Computed values

Crystal & Case & Method & Remark & Result \\
\hline
Co(CH₂CHCH₂)(CO)₃* → Co(CH₂CHCH₂)(CO)₂* + CO* on H-precovered, Si-terminated CoSi₂(111) (8.1 H/nm²) & slab area 1.49 × 10⁻¹⁴ cm² per cell & harmonic transition-state theory on optB88-vdW//rev-vdW-DF2 & the same calculation in rev-vdW-DF2 missed its lab check on clean surfaces' barriers; the layer has a lower arrangement that the search missed; any barrier to entering the layer is left out; may be too fast, as any rise to the separated fragments isn't counted & log10(reaction probability per collision from the gas) at 300 °C, site blocking by the layer ignored 0.0 \\
reaction AlH3(N(CH3)3)* → AlH3* + N(CH3)3* on Mo(110) precovered with 3.6 N(CH3)2 per nm² & slab area 1.12 × 10⁻¹⁴ cm² per cell & harmonic transition-state theory on r²SCAN+rVV10//rev-vdW-DF2 & the same calculation in rev-vdW-DF2 missed its lab check on clean surfaces' barriers; the layer rearranges into a higher form than its reference, and a lower one may exist; no saddle, and the path may rise further; may be too fast, as any rise to the separated fragments isn't counted & log10(reaction probability per collision from the gas) at 300 °C, site blocking by the layer ignored 0.0 \\
CH₃CH₂I* dissociation to C₂H₅* + I* on CO/Ir(111) with 7.8 CO species/nm² & slab area 1.03 × 10⁻¹⁴ cm² per cell & harmonic transition-state theory on r²SCAN+rVV10//rev-vdW-DF2 & the same calculation in rev-vdW-DF2 missed its lab check on clean surfaces' barriers; the barrier may be too high, as the path starts above the reactants' lowest state; the layer rearranges into a higher form than its reference, and a lower one may exist; any barrier to entering the layer is left out; further bonds break past the saddle & log10(reaction probability per collision from the gas) at 300 °C, site blocking by the layer ignored -0.9 \\
SiHCl₃* dissociation into SiHCl₂* and Cl* on the Si-terminated (112) surface of tetragonal MoSi₂ with 19.4 preadsorbed Mo atoms per nm² & slab area 1.24 × 10⁻¹⁴ cm² per cell & harmonic transition-state theory on optB88-vdW//rev-vdW-DF2 & the same calculation in rev-vdW-DF2 missed its lab check on clean surfaces' barriers; no saddle was found on the path; further bonds break past the saddle & log10 of the reactive sticking coefficient at 300 °C 0.0 \\
step (CH₃)₂NNH₂* → N(CH₃)₂* + NH₂* on the (111) surface of rhodium precovered with 1.9 (EtCp) per nm² & slab area 1.57 × 10⁻¹⁴ cm² per cell & harmonic transition-state theory on rev-vdW-DF2 & this method missed its lab check on clean surfaces' barriers; any barrier to entering the layer is left out; may be too fast, as any rise to the separated fragments isn't counted & log10(reaction probability per collision from the gas) at 300 °C, site blocking by the layer ignored 0.0 \\
reaction Ru(hfac)2(CO)2* → Ru(CF3C(O)CC(CF3)O)(hfac)(CO)2* + H* on Ru(0001) precovered with 3.8 NH per nm² & 1.59 nm² cell, hfac: hexafluoroacetylacetonate & harmonic transition-state theory on r²SCAN+rVV10//rev-vdW-DF2 & the same calculation in rev-vdW-DF2 missed its lab check on clean surfaces' barriers; any barrier to entering the layer is left out; may be too fast, as any rise to the separated fragments isn't counted & log10(reaction probability per collision from the gas) at 300 °C, site blocking by the layer ignored 0.0 \\
surface reaction Si₃H₈* → SiH₃SiH₂SiH₂* + H* on the silicon-terminated (111) face of C54-phase TiSi₂ at an initial CH₃ coverage of 10.3 per nm² & slab area 1.36 × 10⁻¹⁴ cm² per cell & harmonic transition-state theory on optB88-vdW//rev-vdW-DF2 & the same calculation in rev-vdW-DF2 missed its lab check on clean surfaces' barriers; the layer has a lower arrangement that the search missed; the surface itself rearranges; the layer rearranges into a lower form than its reference; may include a further rebuilding of the surface; the barrier may be too low, as DFT didn't follow the whole path & log10(reaction probability per collision from the gas) at 300 °C, site blocking by the layer ignored -15.3 \\
reaction NiCp(NO)* → Ni(NO)* + (Cp)* on Ni-terminated δ-Ni2Si(100) (axes b < a < c) precovered with 2.9 N(CH3)2 per nm² & slab area 1.05 × 10⁻¹⁴ cm² per cell & harmonic transition-state theory on RPBE//rev-vdW-DF2 & the barrier may be too high, as the path starts above the reactants' lowest state; the layer rearranges into a higher form than its reference, and a lower one may exist; a lower path, on which other bonds change too, may exist; may be too fast, as any rise to the separated fragments isn't counted & log10(reaction probability per collision from the gas) at 300 °C, site blocking by the layer ignored -17.2 \\
the reaction WO2Cl2* → WO2Cl* + Cl* on Si-terminated tetragonal WSi2(112) precovered with 7.2 H per nm² & 1.24 nm² cell & harmonic transition-state theory on optB88-vdW//rev-vdW-DF2 & the same calculation in rev-vdW-DF2 missed its lab check on clean surfaces' barriers; the saddle has no imaginary mode on a rigid slab; the layer rearranges into a higher form than its reference, and a lower one may exist; may be too fast, as any rise to the separated fragments isn't counted & log10(reaction probability per collision from the gas) at 300 °C, site blocking by the layer ignored 0.0 \\
surface reaction AlCl₃* → AlCl₂* + Cl* over Al₃Sc(111) (Al/Sc termination) at a Me-amd coverage of 2.5 per nm² & 2.03 nm² cell, Me-amd: N,N'-dimethylacetamidinate & harmonic transition-state theory on r²SCAN+rVV10//rev-vdW-DF2 & the same calculation in rev-vdW-DF2 missed its lab check on clean surfaces' barriers; the saddle has no imaginary mode on a rigid slab; the layer rearranges into a higher form than its reference, and a lower one may exist; may be too fast, as any rise to the separated fragments isn't counted & log10(reaction probability per collision from the gas) at 300 °C, site blocking by the layer ignored 0.0 \\
the reaction Si3H8* → SiH3SiH2SiH2* + H* on Ru/Si-terminated CsCl-type RuSi(110) precovered with 12.3 F per nm² & 0.97 nm² cell & harmonic transition-state theory on rev-vdW-DF2 & this method missed its lab check on clean surfaces' barriers; the layer has a lower arrangement that the search missed; the surface itself rearranges; counts from the reactant's rearranged layer; may include a further rebuilding of the surface & log10(reaction probability per collision from the gas) at 300 °C, site blocking by the layer ignored 0.0 \\
dissociation of adsorbed AlH(CH₃)₂ into adsorbed AlH(CH₃) and CH₃ on the Al/Ir-terminated IrAl(110) surface already bearing 7.8 CH₃ per nm² & slab area 1.02 × 10⁻¹⁴ cm² per cell & harmonic transition-state theory on optB88-vdW//rev-vdW-DF2 & the same calculation in rev-vdW-DF2 missed its lab check on clean surfaces' barriers; the saddle has no imaginary mode on a rigid slab; the surface itself rearranges; the layer rearranges into a higher form than its reference, and a lower one may exist; any barrier to entering the layer is left out & log10(reaction probability per collision from the gas) at 300 °C, site blocking by the layer ignored -16.5 \\
reaction Ni(iPr-dad)2* → Ni(iPr-dad)* + iPr-dad* on Ni/Si-terminated NiSi(111) precovered with 1.3 N(CH3)2 per nm² & 1.54 nm² cell, iPr-dad: 1,4-diisopropyl-1,4-diazabutadiene & harmonic transition-state theory on RPBE//rev-vdW-DF2 & the barrier may be too high, as the path starts above the reactants' lowest state; any barrier to entering the layer is left out; DFT didn't follow the whole path; may be too fast, as any rise to the separated fragments isn't counted & log10(reaction probability per collision from the gas) at 300 °C, site blocking by the layer ignored -28.4 \\
the reaction Al(CH3)2Cl* → Al(CH3)2* + Cl* on Al/Co-terminated CoAl(110) precovered with 3.3 PF3 per nm² & 0.91 nm² cell & harmonic transition-state theory on rev-vdW-DF2 & this method missed its lab check on clean surfaces' barriers; the saddle is mainly another motion than the bond's breaking; may be too fast, as any rise to the separated fragments isn't counted & log10(reaction probability per collision from the gas) at 300 °C, site blocking by the layer ignored 0.0 \\
SiH₃CH₃* → CH₃* + SiH₃* on Cl-precovered, Si-terminated NbSi₂(101̄2) (9.1 Cl/nm²) & slab area 1.53 × 10⁻¹⁴ cm² per cell & harmonic transition-state theory on RPBE//rev-vdW-DF2 & the layer has a lower arrangement that the search missed; the surface itself rearranges; the layer rearranges into a lower form than its reference; the search may have missed a lower arrangement of the layer; may include a further rebuilding of the surface; only an estimate, as no saddle converged & log10(reaction probability per collision from the gas) at 300 °C, site blocking by the layer ignored -25.2 \\
surface reaction SiH₃Cl* → SiH₂Cl* + H* over CoSi(100) (Co/Si termination) at a Me-amd coverage of 3.2 per nm² & 1.56 nm² cell, Me-amd: N,N'-dimethylacetamidinate & harmonic transition-state theory on r²SCAN+rVV10//rev-vdW-DF2 & the same calculation in rev-vdW-DF2 missed its lab check on clean surfaces' barriers; the layer has a lower arrangement that the search missed; the surface itself rearranges; the layer rearranges into a higher form than its reference, and a lower one may exist; the slab's lower magnetic state isn't used & log10(reaction probability per collision from the gas) at 300 °C, site blocking by the layer ignored 0.0 \\
reaction IrCl(CO)3* → IrCl(CO)2* + CO* on Si-terminated IrSi(011) (axes b < a < c) precovered with 7.6 Cl per nm² & slab area 1.57 × 10⁻¹⁴ cm² per cell & harmonic transition-state theory on RPBE//rev-vdW-DF2 & the layer rearranges into a higher form than its reference, and a lower one may exist; may be too fast, as any rise to the separated fragments isn't counted & log10(reaction probability per collision from the gas) at 300 °C, site blocking by the layer ignored -28.9 \\
Ta(CH₃)₃Cl₂(a) → Ta(CH₂)(CH₃)₂Cl₂(a) + H(a) on Al-terminated Al₃Ta(110) predosed to a coverage of 17.9 Ta atoms/nm² & slab area 1.4 × 10⁻¹⁴ cm² per cell & harmonic transition-state theory on r²SCAN+rVV10//rev-vdW-DF2 & the same calculation in rev-vdW-DF2 missed its lab check on clean surfaces' barriers; may be too fast, as any rise to the separated fragments isn't counted & log10 of the reactive sticking coefficient at 300 °C 0.0 \\
reaction SiH3N(CH3)2* → N(CH3)2* + SiH3* on Si-terminated PtSi(011) (axes b < a < c) precovered with 3.8 CH2CHCH2 per nm² & slab area 1.58 × 10⁻¹⁴ cm² per cell & harmonic transition-state theory on optB88-vdW//rev-vdW-DF2 & the same calculation in rev-vdW-DF2 missed its lab check on clean surfaces' barriers; any barrier to entering the layer is left out; may be too fast, as any rise to the separated fragments isn't counted & log10(reaction probability per collision from the gas) at 300 °C, site blocking by the layer ignored -4.5 \\